La2Zr2O7 (space group Fd-3m), Mn substituting for Zr, 1 in 8
functional: PBEsol
total spin moment ms of the cell: 3 μ_B
max. atomic spin moment ms: 2.608 μ_B

Eu2Ca4Sn5Pb3 (space group C2)
functional: r²SCAN
calculated VBM–CBM gap: 0.00 eV

Al2Ca2Ga(010) surface (space group C2/m), d_slab = 6.7 Å
functional: r²SCAN
γ_surf: 0.94 J m-2

ordered Cd0.625Hg0.375O (space group P1)
functional: rev-vdW-DF2
enthalpy of mixing ΔH_mix from the Pnma end members HgO and CdO: 14.85 meV atom⁻¹

double perovskite MnNiO6Sc2
functional: vdW-DF2
remark: not the ground state
max. atomic spin moment ms: 2.727 μ_B

ordered Cd0.875Zn0.125Se0.125Te0.875 (space group Cm), P(Te) center (site 3 of 7), substituted fraction x = 1/21
functional: r²SCAN
cell parameter a: 7.854 angstrom
unit-cell parameter b: 4.535 angstrom
lattice constant c: 29.82 angstrom
average bond length at the dopant site (4 nearest neighbors): 2.508 angstrom
relative change in mean atomic volume: -1.496 %

AlMn2Si, (100) surface slab, ≈8-Å-thick layer with the outermost Al substituted by In, indices in the ordered crystal's lattice basis
functional: HSE06
electronic DOS in a window of about ±0.2 eV centered on the Fermi energy: 0.298 states/eV per atom
spin polarization near EF: -13.12 %
max. atomic spin moment ms: 3.623 μ_B

ordered Sr0.5Ca2.5Mg2 (space group P4/mmm)
functional: SevenNet-l3i5 (machine-learned potential)
incompressibility: 21 GPa

AgHfZn (space group P-62m)
functional: HSE06
electronic DOS in a window of about ±0.2 eV centered on the Fermi energy: 0.384 states/eV per atom

Fe2Pt9V (space group P4/mmm), neutral antisite vanadium on the platinum sublattice (site 1 of 4), 48-atom supercell, referenced to the pure elements
functional: r²SCAN
energy of formation: -0.49 eV

HPd3Tl (space group Pm-3m), V(Pd)^{0} center, 40-site supercell
functional: HSE06
electronic DOS in a window of about ±0.4 eV centered on the Fermi energy: 0.072 states/eV per atom

Cd3PbSSe3 (space group Pmm2), Sn(Pb) center, substituted fraction x = 1/4
functional: SevenNet-0 (machine-learned potential)
substitution energy: 0.24 eV

Fe3S (space group I-4)
functional: PET-OMat-S (machine-learned potential)
atomic volume: 11.3 Å^3/atom

In7Sn3 (space group P63mc), Pb substituting for In (6-fold site), 1 in 28
functional: r²SCAN
electronic DOS in a window of about ±0.4 eV centered on the Fermi energy: 0.460 states/eV per atom

Ba6Ni5O15 (space group R32), Fe(Ni) center (site 3 of 3), substituted fraction x = 1/5
functional: r²SCAN
total spin moment ms of the cell: 4 μ_B
max. atomic spin moment ms: 1.815 μ_B

Al3CuMoNb (space group P6_3mc)
functional: HSE03
calculated VBM–CBM gap: 0.00 eV

NbW4Zr (space group F-43m), Sc(Zr) center, substituted fraction x = 1/4
functional: PET-MAD-S 1.6 (machine-learned potential)
substitution energy: 0.29 eV

Pd2CuAl4 (space group P4/mmm), Ge substituting for Al, 1 in 16
functional: r2SCAN+SOC
electronic DOS in a window of about ±0.4 eV centered on the Fermi energy: 0.276 states/eV per atom

In2O7Si2 (space group Fd-3m), Mo(Si) center, substituted fraction x = 1/8
functional: HSE06
cell parameter a: 9.509 angstrom
average bond length at the dopant site (6 nearest neighbors): 1.990 angstrom
relative change in mean atomic volume: 3.110 %

S5Se5Sn3Zr2 (space group Cm)
functional: HSE06+D3(BJ)
calculated VBM–CBM gap: 0.69 eV

GaIrRhTi (space group I-4m2), V(Ga)^{0} center, 32-site supercell
functional: r²SCAN
electronic DOS in a window of about ±0.4 eV centered on the Fermi energy: 0.333 states/eV per atom

MgMnSi (space group P4/nmm), (100) surface, 7.6 Å film
functional: BEEF-vdW
remark: doubtful: it includes the strain energy of another functional's geometry
γ_surf: 1.60 J m-2

B4Ta3W (space group Cm)
functional: PBEsol
electronic DOS in a window of about ±0.4 eV centered on the Fermi energy: 0.286 states/eV per atom
enthalpy of mixing ΔH_mix from the Cmcm end members WB and TaB: -11.48 meV atom⁻¹

ordered W0.5Mo0.5S0.5Se1.5 (space group P2/m), As(Se) center (site 3 of 3), substituted fraction x = 1/12
functional: r2SCAN+D3(BJ)
cell parameter a: 5.673 angstrom
unit-cell parameter b: 3.277 angstrom
lattice constant c: 12.72 angstrom
average bond length at the dopant site (3 nearest neighbors): 2.529 angstrom
relative change in mean atomic volume: -0.741 %